Within WC, Ge2 Mo2 Si1 Ti3 W1 (No. 38) (remark: doubtful: it includes the strain energy of another functional's geometry) is found to have a Ti₃Mo₃Ge₂Si–Ti₃W₃Ge₂Si mixing energy (P-62m endmembers as reference) of -1.175 meV per atom.